Computed values

crystal & space group & case & functional & remark & result & observed \\
\hline
hexagonal NbKO₂ & P6₃/mmc & - & r2SCAN+rVV10 & - & magnetic moment per atom 0.00 Bohr magnetons per atom & - \\
monoclinic ordered W₀.₅Mo₀.₅N₂ & C2 & - & r2SCAN & - & volume 16.4 Å^3/atom & - \\
tetragonal Fe₂BaS₄ & P4/nbm & - & r2SCAN & the magnetic order is undecided & magnetic moment per atom 0.00 Bohr magnetons per atom & - \\
monoclinic HfGaAuO₃ & P2₁/c & - & r2SCAN & - & mass density 10.01 g/cm³; signed distance to the hull of all other phases (positive above) 73 meV atom⁻¹; cohesive energy 5.96 eV per atom; DOS at the Fermi level 0.03 per eV per atom & - \\
orthorhombic ordered Ge₀.₆₂₅Si₀.₃₇₅O₂ & Cmmm & - & a learned potential, quasi-harmonic to first order, on a structure that the potential relaxed and DFT didn't & - & thermal expansion coefficient along the c axis at room temperature from a machine-learned potential 1.9 10⁻⁶/K & - \\
tetragonal SnTeO₄ & I4/mcm & - & r2SCAN+rVV10 & - & E_f -1.22 eV per atom & - \\
NaZnBi & Pnma & (201) surface & r2SCAN+rVV10 & - & WF 3.38 eV & - \\
cubic Ti₃MnN₄ & Pm3̄m & - & PBEsol & - & magnetic moment per atom 0.36 Bohr magnetons per atom & - \\
Ni2In-type GaNiMn & - & - & r2SCAN & - & volume 13.0 Å^3/atom & - \\
monoclinic AlInZn₃N₄ & Pc & - & r2SCAN & - & magnetic moment per atom 0.00 Bohr magnetons per atom & - \\
triclinic SbSe₃ & P1̄ & - & r2SCAN+rVV10 & - & magnetic moment per atom 0.00 Bohr magnetons per atom & - \\
Ba2Sm2MnFe3O11 & P1 & - & r2SCAN & - & mass density 6.73 g/cm³; signed distance to the hull of all other phases (positive above) 43 meV atom⁻¹ & - \\
orthorhombic WCo₃N₅ & C222₁ & - & r2SCAN & - & mass density 6.76 g/cm³; signed distance to the hull of all other phases (positive above) 301 meV atom⁻¹; cohesive energy 4.98 eV per atom; DOS at the Fermi level 0.45 per eV per atom & - \\
sapphire (aluminum oxide) & - & - & r2SCAN & - & E_f -3.31 eV per atom & formation enthalpy -400.4 kcal/mol, or -3.473 eV/atom (α, 298.16 K) \\
W3Ni3SiP2 & P-62m & - & r2SCAN & - & volume 12.3 Å^3/atom & - \\
tetragonal SnTi₂O₆ & P4₂/mnm & - & r2SCAN+U+rVV10 & - & volume 10.9 Å^3/atom & - \\
orthorhombic VOF (vanadium(III) oxyfluoride) & Fdd2 & - & r2SCAN+U & - & E_f -2.83 eV per atom & - \\
orthorhombic Ir₂PtO₆ & Pnnm & - & r2SCAN & - & computed band gap 0.00 eV & - \\
monoclinic CoBiGeO₅ & P2₁/c & treated as non-magnetic & r2SCAN+U+rVV10 & - & volume 12.2 Å^3/atom & - \\
TaIr12In3B2 & R3m & - & r2SCAN & - & shear elastic modulus 133 GPa; Young's modulus 345 GPa & - \\
monoclinic AlGe₃N₅ & C2/m & - & r2SCAN & - & volume 12.8 Å^3/atom & - \\
trigonal Ga₃S₄ & P3m1 & treated as non-magnetic & r2SCAN+rVV10 & - & volume 20.6 Å^3/atom & - \\
tetragonal CdBaO₂ & P4/mmm & - & r2SCAN & - & shear elastic modulus 42 GPa; Young's modulus 109 GPa & - \\
HfSnSe3 & R3m & - & rev-vdW-DF2 & - & E_f -0.94 eV per atom & - \\